Boltzmann equation in r²SCAN gives tetragonal AlFeN2 (space group P-4m2, No. 115) a share of the lattice thermal conductivity that is tunnelling between modes at 300 K by the Boltzmann equation in r2SCAN of 0.11 % and a mean width of the phonons, as a share of their frequency, at 300 K by the Boltzmann equation in r2SCAN of 0.31 %.
Boltzmann equation in r²SCAN+rVV10 gives beta-InSe (space group P63/mmc) a share of the lattice thermal conductivity that is tunnelling between modes at 300 K by the Boltzmann equation in r2SCAN of 0.00 %, a ratio of the best direction's lattice thermal conductivity to the worst's at 300 K by the Boltzmann equation in r2SCAN of 7.19, a lattice thermal conductivity in its worst direction at 300 K by the Boltzmann equation in r2SCAN of 1.68 W/(m K), a mean width of the phonons, as a share of their frequency, at 300 K by the Boltzmann equation in r2SCAN of 0.90 %, a mean lattice thermal conductivity at 300 K by the Boltzmann equation in r2SCAN of 8.63 W/(m K) and a mean lattice thermal conductivity in r2SCAN with dispersion forces at 300 K in grains of 20 nm of 2.02 W/(m K). In the lab, InSe (γ, R3m) shows a thermal conductivity of 8.5 W/(m K) (in the basal plane).
Boltzmann equation in r²SCAN predicts that tetragonal C8N8Ni2W (space group I4/mcm, No. 140) has a share of the lattice thermal conductivity that is tunnelling between modes at 300 K by the Boltzmann equation in r2SCAN of 16.43 %, a ratio of the best direction's lattice thermal conductivity to the worst's at 300 K by the Boltzmann equation in r2SCAN of 1.37, a lattice thermal conductivity in its worst direction at 300 K by the Boltzmann equation in r2SCAN of 2.28 W/(m K), a mean width of the phonons, as a share of their frequency, at 300 K by the Boltzmann equation in r2SCAN of 2.71 % and a mean lattice thermal conductivity in r2SCAN at 300 K of 2.6 W/(m K).
Boltzmann equation in r²SCAN gives monoclinic O3SiZn pyroxene a share of the lattice thermal conductivity that is tunnelling between modes at 300 K by the Boltzmann equation in r2SCAN of 17.40 %, a ratio of the best direction's lattice thermal conductivity to the worst's at 300 K by the Boltzmann equation in r2SCAN of 2.53, a lattice thermal conductivity in its worst direction at 300 K by the Boltzmann equation in r2SCAN of 2.19 W/(m K), a mean width of the phonons, as a share of their frequency, at 300 K by the Boltzmann equation in r2SCAN of 3.09 %, a mean lattice thermal conductivity at 300 K by the Boltzmann equation in r2SCAN of 3.31 W/(m K) and a mean lattice thermal conductivity in r2SCAN at 300 K in grains of 20 nm of 2.2 W/(m K).
Boltzmann equation in r²SCAN+rVV10 gives monoclinic Ga2KTe3Tl (space group P2/m, No. 10) a share of the lattice thermal conductivity that is tunnelling between modes at 300 K by the Boltzmann equation in r2SCAN of 32.80 %, a ratio of the best direction's lattice thermal conductivity to the worst's at 300 K by the Boltzmann equation in r2SCAN of 1.14, a lattice thermal conductivity in its worst direction at 300 K by the Boltzmann equation in r2SCAN of 0.41 W/(m K), a mean width of the phonons, as a share of their frequency, at 300 K by the Boltzmann equation in r2SCAN of 4.13 % and a mean lattice thermal conductivity in r2SCAN with dispersion forces at 300 K of 0.44 W/(m K).
Boltzmann equation in r²SCAN gives tetragonal PdS a share of the lattice thermal conductivity that is tunnelling between modes at 300 K by the Boltzmann equation in r2SCAN of 1.00 %, a ratio of the best direction's lattice thermal conductivity to the worst's at 300 K by the Boltzmann equation in r2SCAN of 1.30, a lattice thermal conductivity in its worst direction at 300 K by the Boltzmann equation in r2SCAN of 18.15 W/(m K), a mean width of the phonons, as a share of their frequency, at 300 K by the Boltzmann equation in r2SCAN of 0.30 % and a mean lattice thermal conductivity in r2SCAN at 300 K of 21.79 W/(m K).
Boltzmann equation in r²SCAN gives trigonal Mg4O9V2 (space group P-3c1, No. 165) a share of the lattice thermal conductivity that is tunnelling between modes at 300 K by the Boltzmann equation in r2SCAN of 18.48 %, a ratio of the best direction's lattice thermal conductivity to the worst's at 300 K by the Boltzmann equation in r2SCAN of 1.12, a lattice thermal conductivity in its worst direction at 300 K by the Boltzmann equation in r2SCAN of 4.57 W/(m K), a mean width of the phonons, as a share of their frequency, at 300 K by the Boltzmann equation in r2SCAN of 2.92 % and a mean lattice thermal conductivity at 300 K by the Boltzmann equation in r2SCAN of 4.75 W/(m K).
Boltzmann equation in r²SCAN predicts that monoclinic Lu2MoO6 (space group C2/c, No. 15) has a share of the lattice thermal conductivity that is tunnelling between modes at 300 K by the Boltzmann equation in r2SCAN of 21.45 %, a ratio of the lattice thermal conductivity in r2SCAN at 300 K in the best direction to that in the worst of 1.4, a lattice thermal conductivity in r2SCAN at 300 K in the worst direction of 2.21 W/(m K), a mean width of the phonons, as a share of their frequency, in r2SCAN at 300 K of 2.6 % and a mean lattice thermal conductivity at 300 K by the Boltzmann equation in r2SCAN of 2.60 W/(m K).
Boltzmann equation in r²SCAN gives tetragonal MgS2Zn (space group P-4m2, No. 115) a share of the lattice thermal conductivity that is tunnelling between modes at 300 K by the Boltzmann equation in r2SCAN of 0.53 %, a ratio of the best direction's lattice thermal conductivity to the worst's at 300 K by the Boltzmann equation in r2SCAN of 1.26, a lattice thermal conductivity in its worst direction at 300 K by the Boltzmann equation in r2SCAN of 15.03 W/(m K), a mean width of the phonons, as a share of their frequency, at 300 K by the Boltzmann equation in r2SCAN of 0.96 % and a mean lattice thermal conductivity in r2SCAN at 300 K of 17.61 W/(m K).
Boltzmann equation in r²SCAN predicts that AuInSiTe4 (space group P222) has a share of the lattice thermal conductivity that is tunnelling between modes at 300 K by the Boltzmann equation in r2SCAN of 7.55 %, a ratio of the best direction's lattice thermal conductivity to the worst's at 300 K by the Boltzmann equation in r2SCAN of 1.37, a lattice thermal conductivity in its worst direction at 300 K by the Boltzmann equation in r2SCAN of 0.74 W/(m K), a mean width of the phonons, as a share of their frequency, at 300 K by the Boltzmann equation in r2SCAN of 4.17 % and a mean lattice thermal conductivity at 300 K by the Boltzmann equation in r2SCAN of 0.89 W/(m K).
Boltzmann equation in r²SCAN predicts that orthorhombic AlAs2BrRb2Zn (space group Cmme, No. 67) has a share of the lattice thermal conductivity that is tunnelling between modes at 300 K by the Boltzmann equation in r2SCAN of 11.72 %, a ratio of the best direction's lattice thermal conductivity to the worst's at 300 K by the Boltzmann equation in r2SCAN of 3.15, a lattice thermal conductivity in its worst direction at 300 K by the Boltzmann equation in r2SCAN of 0.50 W/(m K), a mean width of the phonons, as a share of their frequency, in r2SCAN at 300 K of 2.8 % and a mean lattice thermal conductivity at 300 K by the Boltzmann equation in r2SCAN of 1.15 W/(m K).
Boltzmann equation in r²SCAN gives hexagonal BeO (space group P63mc, No. 186) a share of the lattice thermal conductivity that is tunnelling between modes at 300 K by the Boltzmann equation in r2SCAN of 0.17 %, a ratio of the best direction's lattice thermal conductivity to the worst's at 300 K by the Boltzmann equation in r2SCAN of 1.32, a lattice thermal conductivity in its worst direction at 300 K by the Boltzmann equation in r2SCAN of 257.29 W/(m K), a mean width of the phonons, as a share of their frequency, at 300 K by the Boltzmann equation in r2SCAN of 0.18 % and a mean lattice thermal conductivity in r2SCAN at 300 K of 312.3 W/(m K). In the lab, BeO (alpha, P63mc) shows a thermal conductivity of 272 W/(m K) (300 K).
Boltzmann equation in r²SCAN+rVV10 gives orthorhombic GeNbRh (space group Pnma, No. 62) a share of the lattice thermal conductivity that is tunnelling between modes at 300 K by the Boltzmann equation in r2SCAN of 1.60 % and a mean width of the phonons, as a share of their frequency, at 300 K by the Boltzmann equation in r2SCAN of 0.84 %.
Boltzmann equation in r²SCAN predicts that triclinic MgNb4O10 (space group P1, No. 1) has a share of the lattice thermal conductivity that is tunnelling between modes at 300 K by the Boltzmann equation in r2SCAN of 6.61 %, a ratio of the best direction's lattice thermal conductivity to the worst's at 300 K by the Boltzmann equation in r2SCAN of 1.45, a lattice thermal conductivity in its worst direction at 300 K by the Boltzmann equation in r2SCAN of 5.11 W/(m K), a mean width of the phonons, as a share of their frequency, at 300 K by the Boltzmann equation in r2SCAN of 1.68 % and a mean lattice thermal conductivity at 300 K by the Boltzmann equation in r2SCAN of 6.05 W/(m K).
Boltzmann equation in r²SCAN gives monoclinic AlCuSTe (space group Cc, No. 9) a share of the lattice thermal conductivity that is tunnelling between modes at 300 K by the Boltzmann equation in r2SCAN of 1.17 %, a ratio of the lattice thermal conductivity in r2SCAN at 300 K in the best direction to that in the worst of 1.3, a lattice thermal conductivity in r2SCAN at 300 K in the worst direction of 6.08 W/(m K), a mean width of the phonons, as a share of their frequency, in r2SCAN at 300 K of 2.2 % and a mean lattice thermal conductivity at 300 K by the Boltzmann equation in r2SCAN of 6.90 W/(m K).
Boltzmann equation in r²SCAN+rVV10 gives tetragonal As4HgMgSn2 (space group I-4, No. 82) a share of the lattice thermal conductivity that is tunnelling between modes at 300 K by the Boltzmann equation in r2SCAN of 2.80 %, a ratio of the best direction's lattice thermal conductivity to the worst's at 300 K by the Boltzmann equation in r2SCAN of 1.23, a lattice thermal conductivity in its worst direction at 300 K by the Boltzmann equation in r2SCAN of 2.09 W/(m K), a mean width of the phonons, as a share of their frequency, at 300 K by the Boltzmann equation in r2SCAN of 1.88 % and a mean lattice thermal conductivity in r2SCAN with dispersion forces at 300 K of 2.41 W/(m K).
Boltzmann equation in r²SCAN gives hexagonal BIrO3 (space group P63/m, No. 176) a share of the lattice thermal conductivity that is tunnelling between modes at 300 K by the Boltzmann equation in r2SCAN of 0.46 %, a ratio of the best direction's lattice thermal conductivity to the worst's at 300 K by the Boltzmann equation in r2SCAN of 3.92, a lattice thermal conductivity in r2SCAN at 300 K in the worst direction of 18.2 W/(m K), a mean width of the phonons, as a share of their frequency, at 300 K by the Boltzmann equation in r2SCAN of 0.71 % and a mean lattice thermal conductivity at 300 K by the Boltzmann equation in r2SCAN of 35.98 W/(m K).
Boltzmann equation in r²SCAN gives orthorhombic Be3S2Se (space group Imm2, No. 44) a share of the lattice thermal conductivity that is tunnelling between modes at 300 K by the Boltzmann equation in r2SCAN of 0.15 %, a ratio of the best direction's lattice thermal conductivity to the worst's at 300 K by the Boltzmann equation in r2SCAN of 1.44, a lattice thermal conductivity in its worst direction at 300 K by the Boltzmann equation in r2SCAN of 54.33 W/(m K), a mean width of the phonons, as a share of their frequency, at 300 K by the Boltzmann equation in r2SCAN of 0.31 % and a mean lattice thermal conductivity in r2SCAN at 300 K of 62.4 W/(m K).
Boltzmann equation in r²SCAN gives tetragonal Ga2PSb (space group I-42d, No. 122) a share of the lattice thermal conductivity that is tunnelling between modes at 300 K by the Boltzmann equation in r2SCAN of 0.49 %, a ratio of the best direction's lattice thermal conductivity to the worst's at 300 K by the Boltzmann equation in r2SCAN of 1.12, a lattice thermal conductivity in its worst direction at 300 K by the Boltzmann equation in r2SCAN of 25.44 W/(m K), a mean width of the phonons, as a share of their frequency, at 300 K by the Boltzmann equation in r2SCAN of 0.50 % and a mean lattice thermal conductivity in r2SCAN at 300 K of 27.5 W/(m K).
Boltzmann equation in r²SCAN predicts that ternary skutterudite Ge3Ir2Se3 (space group R-3) has a share of the lattice thermal conductivity that is tunnelling between modes at 300 K by the Boltzmann equation in r2SCAN of 2.22 %, a ratio of the best direction's lattice thermal conductivity to the worst's at 300 K by the Boltzmann equation in r2SCAN of 1.06, a lattice thermal conductivity in its worst direction at 300 K by the Boltzmann equation in r2SCAN of 9.37 W/(m K), a mean width of the phonons, as a share of their frequency, at 300 K by the Boltzmann equation in r2SCAN of 0.35 % and a mean lattice thermal conductivity at 300 K by the Boltzmann equation in r2SCAN of 9.76 W/(m K).
Boltzmann equation in r²SCAN+rVV10 gives Ge4Te3Se (space group P63mc) a share of the lattice thermal conductivity that is tunnelling between modes at 300 K by the Boltzmann equation in r2SCAN of 8.68 %, a ratio of the best direction's lattice thermal conductivity to the worst's at 300 K by the Boltzmann equation in r2SCAN of 5.64, a lattice thermal conductivity in its worst direction at 300 K by the Boltzmann equation in r2SCAN of 0.82 W/(m K), a mean width of the phonons, as a share of their frequency, at 300 K by the Boltzmann equation in r2SCAN of 1.53 % and a mean lattice thermal conductivity at 300 K by the Boltzmann equation in r2SCAN of 3.35 W/(m K).
Boltzmann equation in r²SCAN+rVV10 gives rhombohedral Ge4Se3Te (space group R3m, No. 160) a share of the lattice thermal conductivity that is tunnelling between modes at 300 K by the Boltzmann equation in r2SCAN of 9.00 %, a ratio of the best direction's lattice thermal conductivity to the worst's at 300 K by the Boltzmann equation in r2SCAN of 1.43, a lattice thermal conductivity in its worst direction at 300 K by the Boltzmann equation in r2SCAN of 1.72 W/(m K), a mean width of the phonons, as a share of their frequency, at 300 K by the Boltzmann equation in r2SCAN of 2.80 % and a mean lattice thermal conductivity in r2SCAN with dispersion forces at 300 K of 2.2 W/(m K).
Boltzmann equation in r²SCAN predicts that CoRu3Sb9Te3 (space group R-3) has a share of the lattice thermal conductivity that is tunnelling between modes at 300 K by the Boltzmann equation in r2SCAN of 1.75 %, a ratio of the best direction's lattice thermal conductivity to the worst's at 300 K by the Boltzmann equation in r2SCAN of 1.07, a lattice thermal conductivity in its worst direction at 300 K by the Boltzmann equation in r2SCAN of 9.80 W/(m K), a mean width of the phonons, as a share of their frequency, at 300 K by the Boltzmann equation in r2SCAN of 0.32 %, a mean lattice thermal conductivity at 300 K by the Boltzmann equation in r2SCAN of 10.04 W/(m K) and a mean lattice thermal conductivity in r2SCAN at 300 K in grains of 50 nm of 2.9 W/(m K).
Boltzmann equation in r²SCAN predicts that tetragonal BeTe (space group P42/mnm, No. 136) has a share of the lattice thermal conductivity that is tunnelling between modes at 300 K by the Boltzmann equation in r2SCAN of 0.32 %, a ratio of the best direction's lattice thermal conductivity to the worst's at 300 K by the Boltzmann equation in r2SCAN of 1.75, a lattice thermal conductivity in its worst direction at 300 K by the Boltzmann equation in r2SCAN of 21.20 W/(m K), a mean width of the phonons, as a share of their frequency, at 300 K by the Boltzmann equation in r2SCAN of 0.52 % and a mean lattice thermal conductivity in r2SCAN at 300 K of 26.5 W/(m K).